- bare Mo(110), reaction [C5H14NSi]* + HfCl4 → Cl* + [C5H14NSi]HfCl3* at a full inhibitor layer of (dimethylamino)trimethylsilane (bound by SiMe3(NMe2) → SiC5H14N* + ½ H2; 2.0 per nm²), 1.54 nm² cell: optB88-vdW//r²SCAN+rVV10 (remark: not checked against measurements) apparent activation energy relative to the separated reactants 0.48 eV, reaction barrier from the adsorbed state 1.04 eV, energy change of reaction from isolated reactants to adsorbed products 0.00 eV
- clean (100) surface of TiN, reaction [C4H7O]* + Ru(PhEt)(Et-chd) → [C4H7O]Ru(PhEt)* + Et-chd (Ru(PhEt)(Et-chd) = (1-ethyl-1,4-cyclohexadiene)(ethylbenzene)ruthenium) at a full inhibitor layer of butanal (bound by butanal → C4H7O* + ½ H2; 5.6 per nm²), supercell area of 1.78 nm²: optB88-vdW//r²SCAN+rVV10 (remark: not checked against measurements; from a constrained structure, not a true saddle) apparent activation energy relative to the separated reactants 4.29 eV
- a-HfO2 (6.7 OH/nm²), reaction O-H* + HfI4 → O-HfI3* + HI at a full inhibitor layer of bis(dimethylamino)dimethylsilane (bound by SiMe2(NMe2)2 + H* → SiC4H12N* + C2H7N; 1.7 per nm²), less one molecule per cell,, supercell area of 1.19 nm²: ωB97M-V//r²SCAN+rVV10 (remark: not checked against measurements; from a constrained structure, not a true saddle; one patch of a glass that a learned potential made; the top may be a constrained point on the way into the layer) apparent activation energy relative to the separated reactants -1.40 eV, transition-state destabilization by the inhibitor (positive if raised), inhibited minus uninhibited surface at their respective best sites 0.85 eV
- amorphous SiO2 with 4.1 OH per nm², reaction Ru(chd)(CO)3 → Ru(chd)(CO)2* + CO (Ru(chd)(CO)3 = tricarbonyl(1,3-cyclohexadiene)ruthenium) at a full inhibitor layer of trimethoxy(propyl)silane (bound by Si(nPr)(OMe)3 + H* → SiC5H13O2* + CH4O; 2.8 per nm²), 1.45 nm² cell: ωB97M-V//r²SCAN+rVV10 (remark: not checked against measurements; from a constrained structure, not a true saddle; one patch of a glass that a learned potential made; the slab has a lower form) apparent activation energy relative to the separated reactants 3.12 eV, reaction barrier from the adsorbed state 3.78 eV, transition-state destabilization by the inhibitor (positive if raised), inhibited minus uninhibited surface at their respective best sites 2.53 eV